Crystal, Symmetry, System, Theory, Remark, Result
Ba2TiMnSe6, "P-3m1, trigonal", (0001) in-plane biaxial strain of +2.25%, r2SCAN+SOC, not the ground state, density of states within about 0.2 eV of the Fermi energy 0.213 states/eV per atom; maximum local spin moment 3.277 Bohr magnetons; maximum absolute local orbital moment 0.028 Bohr magnetons
BeZnGe2As4, "I-4, tetragonal", -, DFT (PBEsol), -, bulk modulus 72 GPa
MgHg2ZnTe4, "P-4m2, tetragonal", in the CdHg2ZnTe4 lattice, HISS+SOC, -, calculated band-gap energy 1.17 eV
Hf2InC, "R-3m, rhombohedral", -, DFT (r2SCAN), -, "density of states within about 0.2 eV of the Fermi energy 0.214 states/eV per atom; avg. Fermi velocity v_F 6.920 10⁵ m/s; intraband plasma frequency ω_p (isotropic average) 4.278 eV; in-plane Drude plasma frequency 5.010 eV; intraband plasma frequency ω_p (E ∥ c) 2.170 eV; bulk resistivity × MFP, directional mean 20.15 10⁻¹⁶ Ω m²"
BaLaN, P4/nmm, -, HSE12s, doubtful: the cell is unstable against strain in DFT, elastic stiffness coefficient c11 42.28 GPa; elastic stiffness coefficient c12 64.13 GPa; elastic stiffness coefficient c13 8.19 GPa; elastic stiffness coefficient c33 18.24 GPa; elastic stiffness coefficient c44 13.62 GPa
Sr3Al2O6, "I4/mmm, tetragonal", -, DFT (PBEsol), -, static dielectric constant ε_0 13.0
NaHf2N3, P-3m1, -, hybrid DFT (HSE06), -, calculated minimum vertical band gap 3.728 eV
MnFePd, "I4mm, tetragonal", -, DFT (PBEsol), not the ground state, mean atomic volume 13.3 Å³ per atom